r²SCAN+rVV10 run on bare RuAl(110), surface Ru atom (bonded to 6 Al and 4 Ru, and to C and Ga of the adsorbate; 0.2 Å above the adsorbate-free surface's top heavy atom) beside reacted GaMe3 (split into CH3Ga (on Ru), CH3 (on Ru) and CH3 (on Al and Ru)), coverage 1.00 per nm² (remark: other products may be lower) finished: distance from Ru to its nearest bonded Al neighbour = 2.56 angstrom, length of the longest ruthenium–aluminum bond = 2.76 angstrom, length of the shortest ruthenium–ruthenium bond = 2.82 angstrom, longest Ru–Ru bond length = 3.15 angstrom, Ru–C bond length to the adsorbate = 2.21 angstrom, Ru–Ga bond length to the adsorbate = 2.47 angstrom